Simulation summary

GdPd<sub>2</sub>Al<sub>3</sub> (P6/mmm) was studied in r2SCAN, where its bulk elastic modulus equals 121 GPa. cobalt(II) metasilicate (Pbca) was studied in r²SCAN+U, where its bulk elastic modulus equals 105 GPa. Within r2SCAN, atacamite tribasic copper chloride is found to have a bulk elastic modulus of 73 GPa. Within r²SCAN+rVV10, ordered MnSe<sub>1.5</sub>S<sub>0.5</sub> (Pm) is found to have a bulk elastic modulus of 36 GPa. Within r2SCAN, NbMnRuGe (F-43m) is found to have a bulk elastic modulus of 247 GPa. Within r2SCAN, Ni<sub>4</sub>Ag<sub>2</sub>Si<sub>7</sub> (C2/m) is found to have a bulk elastic modulus of 153 GPa. Mg<sub>3</sub>HfPt<sub>4</sub> (Pmma) was studied in r2SCAN, where its bulk elastic modulus equals 153 GPa. Within r2SCAN, zinc metagermanate (C2/c) is found to have a bulk elastic modulus of 103 GPa.